Relaxed structures from a DFT study of these cases:
- methoxo(methyl)bis(methylcyclopentadienyl)hafnium adsorbed on Si(100)-(2×1), with one OH and one H on each dimer, and every OH on the same side of the row
- the reaction O-H* + Hf(MeCp)2Me(OMe) → O-Hf(MeCp)2Me* + MeOH (Hf(MeCp)2Me(OMe) = methoxo(methyl)bis(methylcyclopentadienyl)hafnium) on Si(100)-(2×1), with one OH and one H on each dimer, and every OH on the same side of the row
- the reaction O-H* + Hf(MeCp)2Me(OMe) → O-Hf(MeCp)2(OMe)* + CH4 (Hf(MeCp)2Me(OMe) = methoxo(methyl)bis(methylcyclopentadienyl)hafnium) on Si(100)-(2×1), with one OH and one H on each dimer, and every OH on the same side of the row

They can include metastable forms and reference structures, such as a clean host or a free molecule. Learned potentials proposed many of the starting structures, and made any amorphous part.

A slab (C13H40HfO4Si56), relaxed in r2SCAN+rVV10 with the first 32 atoms held:
114
Lattice="10.8715 0 0 0 10.8715 0 0 0 32.5" pbc="T T F"
H 0.806 0.806 6.006
H 6.239 0.804 6
H 1.912 1.912 6.006
H 7.35 1.914 6
H 3.524 3.524 6.006
H 8.957 3.522 6
H 4.63 4.63 6.006
H 10.068 4.632 6
H 0.804 6.239 6
H 6.242 6.242 6.006
H 7.348 7.348 6.006
H 1.914 7.35 6
H 3.522 8.957 6
H 8.959 8.959 6.006
H 4.632 10.068 6
H 10.066 10.066 6.006
Si 0 0 6.928
Si 5.436 0 6.928
Si 2.718 2.718 6.928
Si 8.154 2.718 6.928
Si 0 5.436 6.928
Si 5.436 5.436 6.928
Si 2.718 8.154 6.928
Si 8.154 8.154 6.928
Si 4.077 1.359 8.287
Si 9.513 1.359 8.287
Si 1.359 4.077 8.287
Si 6.795 4.077 8.287
Si 4.077 6.795 8.287
Si 9.513 6.795 8.287
Si 1.359 9.513 8.287
Si 6.795 9.513 8.287
Si 8.132 0.025 9.639
Si 5.454 2.708 9.645
Si 10.851 2.74 9.642
Si 8.171 5.411 9.646
Si 2.697 5.46 9.646
Si 0.034 8.129 9.642
Si 5.41 8.174 9.641
Si 2.734 10.846 9.647
Si 1.356 1.361 10.927
Si 4.081 4.094 10.936
Si 6.776 6.784 10.922
Si 9.523 9.515 10.905
Si 6.796 1.368 11.067
Si 9.523 4.08 11.077
Si 1.369 6.796 11.09
Si 4.063 9.493 11.08
Si 2.732 2.713 12.237
Si 8.18 8.125 12.195
Si 10.87 10.865 12.246
Si 5.42 5.454 12.289
Si 5.432 10.864 12.435
Si 8.161 2.724 12.466
Si 0.019 5.429 12.482
Si 2.73 8.129 12.519
Si 6.868 9.42 13.624
Si 9.569 1.291 13.728
Si 4.021 1.408 13.703
Si 1.461 4.007 13.73
Si 6.745 4.151 13.721
Si 9.445 6.854 13.714
Si 1.282 9.572 13.73
Si 4.137 6.71 13.846
Si 2.214 0.504 14.911
Si 0.499 2.221 14.924
Si 4.981 3.175 14.914
Si 7.656 5.946 14.946
Si 10.328 8.673 14.915
Si 8.6 10.352 14.892
Si 5.979 7.699 14.956
Si 3.244 4.85 15.063
H 2.597 0.147 16.307
H 5.401 2.759 16.285
H 8.048 5.58 16.343
H 10.611 8.332 16.339
H 2.27 7.78 16.353
O 7.976 10.645 16.418
O 0.009 2.652 16.463
O 5.66 8.302 16.471
O 2.838 5.056 16.625
H 6.261 9.007 16.746
H 0.548 3.345 16.862
H 8.527 0.289 17.015
H 2.999 2.172 17.23
C 2.381 8.225 17.345
H 1.821 9.163 17.344
H 0.209 6.216 17.415
H 3.435 8.462 17.488
C 3.052 2.517 18.251
C 0.794 6.398 18.305
H 4.932 6.858 18.345
H 5.654 5.254 18.437
C 1.871 7.313 18.406
H 5.227 2.852 18.541
Hf 2.85 4.997 18.614
H 0.916 2.525 18.896
C 4.225 2.876 18.939
C 4.886 5.903 18.875
C 1.952 2.74 19.113
C 0.649 5.729 19.542
C 2.385 7.204 19.722
H 10.786 4.972 19.772
H 5.18 6.094 19.911
H 3.219 7.768 20.11
C 3.873 3.293 20.251
C 2.47 3.2 20.353
C 1.637 6.233 20.424
H 5.759 4.045 20.935
H 1.887 3.438 21.23
C 4.824 3.662 21.341
H 1.792 5.932 21.448
H 5.058 2.787 21.953
H 4.404 4.422 22.004

A slab (H24O4Si56), relaxed in r2SCAN+rVV10 with the first 32 atoms held:
84
Lattice="10.8715 0 0 0 10.8715 0 0 0 32.5" pbc="T T F"
H 0.806 0.806 6.005
H 6.239 0.804 6
H 1.912 1.912 6.005
H 7.35 1.914 6
H 3.524 3.524 6.005
H 8.957 3.522 6
H 4.63 4.63 6.005
H 10.068 4.632 6
H 0.804 6.239 6
H 6.242 6.242 6.005
H 7.348 7.348 6.005
H 1.914 7.35 6
H 3.522 8.957 6
H 8.959 8.959 6.005
H 4.632 10.068 6
H 10.066 10.066 6.005
Si 0 0 6.928
Si 5.436 0 6.928
Si 2.718 2.718 6.928
Si 8.154 2.718 6.928
Si 0 5.436 6.928
Si 5.436 5.436 6.928
Si 2.718 8.154 6.928
Si 8.154 8.154 6.928
Si 4.077 1.359 8.287
Si 9.513 1.359 8.287
Si 1.359 4.077 8.287
Si 6.795 4.077 8.287
Si 4.077 6.795 8.287
Si 9.513 6.795 8.287
Si 1.359 9.513 8.287
Si 6.795 9.513 8.287
Si 8.131 0.023 9.644
Si 5.457 2.697 9.643
Si 10.849 2.741 9.643
Si 8.175 5.415 9.643
Si 2.695 5.458 9.644
Si 0.022 8.132 9.643
Si 5.413 8.177 9.644
Si 2.74 10.85 9.643
Si 1.358 1.359 10.921
Si 4.075 4.077 10.922
Si 6.793 6.794 10.922
Si 9.511 9.511 10.921
Si 6.794 1.36 11.079
Si 9.513 4.079 11.078
Si 1.36 6.796 11.079
Si 4.078 9.514 11.08
Si 2.727 2.707 12.241
Si 5.444 5.425 12.242
Si 8.162 8.143 12.242
Si 0.01 10.859 12.239
Si 8.157 2.716 12.475
Si 0.004 5.434 12.477
Si 2.722 8.152 12.478
Si 5.44 10.869 12.478
Si 9.584 1.278 13.714
Si 4.014 1.424 13.732
Si 1.43 3.997 13.718
Si 6.733 4.142 13.73
Si 4.147 6.715 13.722
Si 9.45 6.86 13.731
Si 6.866 9.433 13.721
Si 1.297 9.578 13.731
Si 2.216 0.504 14.942
Si 0.492 2.207 14.941
Si 4.937 3.221 14.94
Si 3.213 4.923 14.944
Si 7.654 5.938 14.942
Si 5.931 7.643 14.946
Si 10.372 8.657 14.941
Si 8.653 10.364 14.944
H 2.578 0.141 16.345
H 5.299 2.857 16.344
H 8.018 5.572 16.345
H 10.738 8.292 16.344
O 10.823 2.591 16.469
O 2.681 5.302 16.477
O 5.401 8.03 16.477
O 8.133 10.76 16.476
H 8.648 0.56 16.933
H 0.49 3.219 16.961
H 3.224 5.928 16.968
H 5.943 8.659 16.963

A slab (C13H40HfO5Si56), relaxed in r2SCAN+rVV10 with the first 32 atoms held:
115
Lattice="10.8715 0 0 0 10.8715 0 0 0 32.5" pbc="T T F"
H 0.806 0.806 6.005
H 6.239 0.804 6
H 1.912 1.912 6.005
H 7.35 1.914 6
H 3.524 3.524 6.005
H 8.957 3.522 6
H 4.63 4.63 6.005
H 10.068 4.632 6
H 0.804 6.239 6
H 6.242 6.242 6.005
H 7.348 7.348 6.005
H 1.914 7.35 6
H 3.522 8.957 6
H 8.959 8.959 6.005
H 4.632 10.068 6
H 10.066 10.066 6.005
Si 0 0 6.928
Si 5.436 0 6.928
Si 2.718 2.718 6.928
Si 8.154 2.718 6.928
Si 0 5.436 6.928
Si 5.436 5.436 6.928
Si 2.718 8.154 6.928
Si 8.154 8.154 6.928
Si 4.077 1.359 8.287
Si 9.513 1.359 8.287
Si 1.359 4.077 8.287
Si 6.795 4.077 8.287
Si 4.077 6.795 8.287
Si 9.513 6.795 8.287
Si 1.359 9.513 8.287
Si 6.795 9.513 8.287
Si 8.132 0.024 9.641
Si 5.459 2.695 9.645
Si 10.847 2.74 9.645
Si 8.18 5.409 9.644
Si 2.695 5.458 9.639
Si 0.02 8.133 9.644
Si 5.414 8.176 9.641
Si 2.733 10.857 9.647
Si 1.347 1.362 10.935
Si 4.071 4.075 10.918
Si 6.798 6.792 10.915
Si 9.512 9.519 10.921
Si 6.806 1.363 11.08
Si 9.511 4.068 11.088
Si 1.355 6.786 11.073
Si 4.081 9.52 11.071
Si 2.714 2.723 12.249
Si 5.45 5.419 12.229
Si 8.163 8.145 12.231
Si 10.862 10.869 12.261
Si 5.451 0.001 12.467
Si 8.169 2.7 12.502
Si 0.008 5.419 12.48
Si 2.721 8.151 12.451
Si 4.019 1.428 13.707
Si 6.724 4.133 13.733
Si 4.151 6.725 13.685
Si 9.452 6.856 13.712
Si 6.882 9.443 13.712
Si 1.297 9.563 13.709
Si 9.592 1.278 13.786
Si 1.423 3.996 13.758
Si 2.248 0.471 14.907
Si 4.901 3.237 14.929
Si 3.215 4.967 14.939
Si 7.639 5.954 14.906
Si 5.924 7.658 14.915
Si 10.384 8.637 14.931
Si 0.533 2.193 15.018
Si 8.656 10.334 14.991
H 2.691 0.026 16.261
H 5.205 2.882 16.348
H 7.993 5.616 16.315
H 10.758 8.244 16.328
O 0.158 2.577 16.548
O 2.801 5.445 16.484
O 5.403 8.034 16.456
O 8.125 10.579 16.536
H 7.603 2.914 16.784
H 3.306 6.198 16.81
H 5.946 8.678 16.923
H 8.512 0.411 17.105
H 10.817 5.338 17.075
H 0.486 10.445 17.516
H 6.732 1.609 17.606
C 7.48 2.395 17.743
H 2.515 1.268 18.04
C 10.618 5.011 18.085
O 8.693 1.821 18.175
H 8.406 4.875 18.15
C 0.611 0.162 18.415
Hf 10.546 2.522 18.461
H 7.091 3.115 18.471
C 9.354 4.743 18.645
C 1.686 1.047 18.694
H 9.106 9.71 18.745
H 1.795 4.782 18.909
C 0.728 4.697 19.051
C 10.601 0.162 19.519
C 9.381 10.192 19.683
C 1.461 1.61 19.962
C 9.534 4.287 19.982
H 8.529 10.785 20.017
C 0.05 4.282 20.229
H 9.564 9.411 20.425
C 0.236 1.092 20.461
H 2.102 2.324 20.456
H 7.884 3.037 20.598
C 8.46 3.897 20.949
H 7.755 4.717 21.104
H 0.51 3.99 21.161
H 10.656 1.328 21.414
H 8.889 3.637 21.917

A slab (C13H40HfO5Si56), relaxed in r2SCAN+rVV10 with the first 32 atoms held:
115
Lattice="10.8715 0 0 0 10.8715 0 0 0 32.5" pbc="T T F"
H 0.806 0.806 6.005
H 6.239 0.804 6
H 1.912 1.912 6.005
H 7.35 1.914 6
H 3.524 3.524 6.005
H 8.957 3.522 6
H 4.63 4.63 6.005
H 10.068 4.632 6
H 0.804 6.239 6
H 6.242 6.242 6.005
H 7.348 7.348 6.005
H 1.914 7.35 6
H 3.522 8.957 6
H 8.959 8.959 6.005
H 4.632 10.068 6
H 10.066 10.066 6.005
Si 0 0 6.928
Si 5.436 0 6.928
Si 2.718 2.718 6.928
Si 8.154 2.718 6.928
Si 0 5.436 6.928
Si 5.436 5.436 6.928
Si 2.718 8.154 6.928
Si 8.154 8.154 6.928
Si 4.077 1.359 8.287
Si 9.513 1.359 8.287
Si 1.359 4.077 8.287
Si 6.795 4.077 8.287
Si 4.077 6.795 8.287
Si 9.513 6.795 8.287
Si 1.359 9.513 8.287
Si 6.795 9.513 8.287
Si 8.131 0.024 9.641
Si 5.457 2.696 9.644
Si 10.85 2.74 9.646
Si 8.182 5.41 9.643
Si 2.694 5.458 9.64
Si 0.021 8.132 9.644
Si 5.414 8.177 9.641
Si 2.734 10.858 9.647
Si 1.353 1.365 10.937
Si 4.067 4.073 10.919
Si 6.8 6.794 10.912
Si 9.512 9.517 10.92
Si 6.802 1.363 11.077
Si 9.517 4.073 11.088
Si 1.355 6.786 11.077
Si 4.078 9.518 11.072
Si 5.451 5.418 12.219
Si 8.163 8.145 12.232
Si 2.714 2.725 12.261
Si 10.867 10.867 12.252
Si 5.446 0.001 12.467
Si 8.169 2.704 12.487
Si 0.012 5.421 12.491
Si 2.717 8.151 12.455
Si 4.019 1.426 13.717
Si 6.73 4.135 13.717
Si 4.153 6.717 13.677
Si 9.452 6.861 13.719
Si 6.876 9.443 13.71
Si 1.292 9.567 13.714
Si 9.592 1.281 13.76
Si 1.427 3.998 13.779
Si 2.239 0.476 14.917
Si 4.929 3.227 14.931
Si 3.238 4.959 14.948
Si 7.636 5.951 14.903
Si 5.921 7.653 14.908
Si 10.371 8.652 14.938
Si 0.512 2.191 15.02
Si 8.645 10.356 14.977
H 2.672 0.03 16.275
H 5.292 2.869 16.337
H 7.974 5.604 16.312
H 10.747 8.266 16.336
O 5.383 8.018 16.449
O 0.086 2.55 16.542
O 2.851 5.456 16.495
O 8.111 10.655 16.51
H 3.355 6.221 16.793
H 10.445 5.295 16.923
H 5.918 8.662 16.925
H 8.456 0.545 17.031
H 0.442 10.486 17.582
H 6.633 1.402 17.862
H 2.447 1.361 18.013
C 10.361 5.021 17.964
O 8.609 1.84 18.188
H 8.171 4.798 18.252
Hf 10.443 2.561 18.448
C 0.574 0.23 18.462
C 7.259 1.988 18.542
H 6.937 3.033 18.477
H 1.617 4.902 18.588
C 1.639 1.142 18.693
C 9.169 4.742 18.66
C 0.573 4.797 18.846
H 8.914 10.002 18.842
C 10.586 0.25 19.582
H 7.079 1.63 19.563
C 9.387 10.261 19.789
C 1.427 1.745 19.943
C 9.494 4.366 19.993
C 0.029 4.418 20.1
H 9.677 9.329 20.283
H 2.066 2.483 20.4
H 8.646 10.754 20.421
C 0.219 1.221 20.482
H 7.624 3.609 20.747
H 0.588 4.199 20.997
C 8.536 4.086 21.105
H 10.655 1.476 21.438
H 8.242 5.017 21.598
H 8.982 3.443 21.865

A slab (C14H44HfO5Si56), relaxed in r2SCAN+rVV10 with the first 32 atoms held:
120
Lattice="10.8715 0 0 0 10.8715 0 0 0 32.5" pbc="T T F"
H 0.806 0.806 6.006
H 6.239 0.804 6
H 1.912 1.912 6.006
H 7.35 1.914 6
H 3.524 3.524 6.006
H 8.957 3.522 6
H 4.63 4.63 6.006
H 10.068 4.632 6
H 0.804 6.239 6
H 6.242 6.242 6.006
H 7.348 7.348 6.006
H 1.914 7.35 6
H 3.522 8.957 6
H 8.959 8.959 6.006
H 4.632 10.068 6
H 10.066 10.066 6.006
Si 0 0 6.928
Si 5.436 0 6.928
Si 2.718 2.718 6.928
Si 8.154 2.718 6.928
Si 0 5.436 6.928
Si 5.436 5.436 6.928
Si 2.718 8.154 6.928
Si 8.154 8.154 6.928
Si 4.077 1.359 8.287
Si 9.513 1.359 8.287
Si 1.359 4.077 8.287
Si 6.795 4.077 8.287
Si 4.077 6.795 8.287
Si 9.513 6.795 8.287
Si 1.359 9.513 8.287
Si 6.795 9.513 8.287
Si 8.129 0.022 9.645
Si 5.455 2.689 9.642
Si 10.85 2.744 9.645
Si 8.18 5.421 9.644
Si 2.693 5.456 9.643
Si 0.014 8.129 9.644
Si 5.416 8.179 9.645
Si 2.746 10.855 9.643
Si 1.369 1.369 10.92
Si 4.069 4.066 10.917
Si 6.807 6.808 10.925
Si 9.498 9.504 10.926
Si 6.791 1.353 11.083
Si 9.516 4.085 11.08
Si 1.349 6.789 11.076
Si 4.084 9.521 11.08
Si 5.464 5.409 12.204
Si 0.023 10.848 12.208
Si 2.719 2.72 12.267
Si 8.143 8.165 12.285
Si 2.719 8.148 12.449
Si 8.158 2.717 12.462
Si 0 5.434 12.497
Si 5.444 10.867 12.501
Si 4.164 6.707 13.641
Si 9.598 1.27 13.661
Si 4.014 1.428 13.743
Si 6.732 4.138 13.72
Si 1.3 9.57 13.708
Si 1.426 4.01 13.769
Si 9.442 6.866 13.753
Si 6.853 9.451 13.804
Si 2.22 0.482 14.933
Si 0.484 2.174 14.934
Si 4.937 3.23 14.944
Si 3.249 4.974 14.935
Si 7.627 5.943 14.939
Si 10.376 8.674 14.941
Si 5.885 7.625 14.957
Si 8.682 10.407 14.963
H 2.572 0.076 16.327
H 5.329 2.881 16.344
H 7.959 5.564 16.347
H 10.772 8.334 16.344
H 10.781 5.501 16.407
O 2.952 5.619 16.435
O 8.325 0.068 16.497
O 10.757 2.475 16.461
O 5.335 7.961 16.489
H 4.574 7.428 16.748
H 8.868 0.812 16.781
H 0.396 3.097 17.011
H 2.269 5.198 17.005
C 10.701 5.399 17.495
H 9.761 4.887 17.719
H 10.674 6.402 17.928
H 2.164 1.719 17.973
O 0.936 4.664 17.988
H 3.592 2.748 18.106
H 2.173 7.208 18.172
H 0.203 0.534 18.259
H 4.2 5.293 18.612
C 2.786 2.277 18.679
H 9.599 2.819 18.672
C 0.302 0.436 19.341
H 3.257 1.534 19.332
C 2.197 7.361 19.252
H 2.873 8.199 19.444
H 1.279 0.003 19.556
C 10.141 2.797 19.605
C 3.687 5.255 19.562
H 1.201 7.664 19.582
Hf 1.577 3.851 19.705
H 10.409 10.602 19.68
C 0.117 1.748 20.026
C 2.671 6.145 19.978
H 4.603 3.481 20.547
C 10.132 3.807 20.6
C 3.895 4.294 20.583
H 9.575 4.732 20.564
C 2.217 5.697 21.245
C 0.649 2.128 21.289
C 2.994 4.569 21.629
C 0.098 3.377 21.654
H 1.445 6.171 21.833
H 1.342 1.541 21.875
H 2.897 4.013 22.549
H 0.301 3.919 22.563

A slab (H24O4Si56), relaxed in r2SCAN+rVV10 with the first 32 atoms held:
84
Lattice="10.8715 0 0 0 10.8715 0 0 0 32.5" pbc="T T F"
H 0.806 0.806 6.006
H 6.239 0.804 6
H 1.912 1.912 6.006
H 7.35 1.914 6
H 3.524 3.524 6.006
H 8.957 3.522 6
H 4.63 4.63 6.006
H 10.068 4.632 6
H 0.804 6.239 6
H 6.242 6.242 6.006
H 7.348 7.348 6.006
H 1.914 7.35 6
H 3.522 8.957 6
H 8.959 8.959 6.006
H 4.632 10.068 6
H 10.066 10.066 6.006
Si 0 0 6.928
Si 5.436 0 6.928
Si 2.718 2.718 6.928
Si 8.154 2.718 6.928
Si 0 5.436 6.928
Si 5.436 5.436 6.928
Si 2.718 8.154 6.928
Si 8.154 8.154 6.928
Si 4.077 1.359 8.287
Si 9.513 1.359 8.287
Si 1.359 4.077 8.287
Si 6.795 4.077 8.287
Si 4.077 6.795 8.287
Si 9.513 6.795 8.287
Si 1.359 9.513 8.287
Si 6.795 9.513 8.287
Si 8.13 0.022 9.644
Si 5.452 2.691 9.644
Si 10.851 2.743 9.644
Si 8.181 5.42 9.643
Si 2.693 5.457 9.644
Si 0.016 8.127 9.643
Si 5.414 8.178 9.644
Si 2.745 10.856 9.644
Si 1.368 1.37 10.923
Si 4.066 4.068 10.922
Si 6.805 6.806 10.922
Si 9.502 9.503 10.922
Si 6.789 1.354 11.08
Si 9.519 4.085 11.079
Si 1.351 6.788 11.079
Si 4.082 9.519 11.079
Si 5.464 5.409 12.209
Si 0.025 10.845 12.21
Si 2.71 2.726 12.275
Si 8.145 8.163 12.273
Si 8.156 2.719 12.457
Si 0.002 5.434 12.499
Si 2.717 8.151 12.455
Si 5.444 10.864 12.496
Si 4.169 6.717 13.648
Si 9.59 1.268 13.652
Si 4.012 1.425 13.734
Si 6.74 4.141 13.724
Si 9.44 6.867 13.742
Si 1.294 9.566 13.722
Si 1.419 4.016 13.792
Si 6.859 9.448 13.791
Si 2.219 0.488 14.932
Si 0.473 2.158 14.931
Si 4.944 3.219 14.936
Si 3.273 4.968 14.929
Si 7.642 5.939 14.948
Si 10.368 8.664 14.947
Si 5.903 7.627 14.959
Si 8.679 10.404 14.96
H 2.562 0.131 16.344
H 5.304 2.872 16.346
H 8.004 5.559 16.346
H 10.749 8.303 16.345
O 8.304 0.064 16.484
O 10.705 2.393 16.465
O 3.033 5.625 16.453
O 5.368 8.004 16.481
H 8.855 0.791 16.795
H 4.649 7.444 16.796
H 2.73 5.037 17.149
H 0.456 2.564 17.177
